Computed values

When Fe8SnGeSi6 (space group #146) is calculated with PBE+rVV10L (remark: doubtful: it includes the strain energy of another functional's geometry), the Fe4GeSi3–Fe4SnSi3 mixing energy (R3 endmembers as reference) is 3.601 meV per atom.